Simulation summary

Formula & Space group & Method & Formation energy [eV per atom] \\
\hline
CuGa$_2$Te$_4$ & P$\bar{4}$2m, #111 & r2SCAN+SOC & -0.30 \\
AsSeBr & P3m1, #156 & r2SCAN+rVV10 & -0.39 \\